the reaction Ru(C2H5)Cp(CO)2* → Ru(C2H4)Cp(CO)2* + H* on Ru(10-15) precovered with 8.9 NH per nm², 1.69 nm² cell by r²SCAN+rVV10//rev-vdW-DF2 (remark: the same calculation in rev-vdW-DF2 missed its lab check on clean surfaces' barriers) -> activation barrier from the adsorbed reactant 0.77 eV, energy of the transition state relative to the gas-phase reactant -1.28 eV
the reaction Si3H8* → SiH3SiHSiH3* + H* on Co/Si-terminated CoSi(100) precovered with 3.4 CO per nm², 1.17 nm² cell by optB88-vdW//rev-vdW-DF2 (remark: the same calculation in rev-vdW-DF2 missed its lab check on clean surfaces' barriers; it may split as it lands; the barrier may be too low, as DFT didn't follow the whole path) -> activation barrier from the adsorbed reactant 0.15 eV
reaction Cu(acac)2* → Cu(CH3C(O)CHC(CH2)O)(acac)* + H* on Al-terminated θ-CuAl2(001) precovered with 16.4 H per nm², 1.83 nm² cell, acac: acetylacetonate by rev-vdW-DF2 (remark: this method missed its lab check on clean surfaces' barriers; the surface itself rearranges; the layer rearranges into a higher form than its reference, and a lower one may exist; the barrier may be too high, as the path starts above the reactants' lowest state; may include a further rebuilding of the surface) -> activation barrier from the adsorbed reactant 1.81 eV
the reaction Ir(cyclo[CCH2CH2CHCHCH2CH2CH])* → Ir* + cyclo[CCH2CH2CHCHCH2CH2CH]* on Ir(111) precovered with 3.9 N per nm², 1.03 nm² cell by r²SCAN+rVV10//rev-vdW-DF2 (remark: the same calculation in rev-vdW-DF2 missed its lab check on clean surfaces' barriers; a lower path may have been missed; DFT didn't follow the whole path; the saddle is mainly another motion than the bond's breaking) -> activation barrier from the adsorbed reactant 3.18 eV
the reaction RhCl(PF3)2* → RhCl(PF3)* + PF3* on Rh(111) precovered with 5.1 O per nm², 1.57 nm² cell by RPBE//rev-vdW-DF2 (remark: the barrier may be too high, as the path starts above the reactants' lowest state) -> activation barrier from the adsorbed reactant 0.88 eV, energy of the transition state relative to the gas-phase reactant 0.07 eV, energy of the transition state less that on the clean surface, both relative to the gas 1.48 eV
Hf(NH3)Br3(ads) → Hf(NH3)Br2(ads) + Br(ads) on HfN(100) with mixed Hf/N termination by RPBE//rev-vdW-DF2 -> activation barrier from the adsorbed reactant 0.27 eV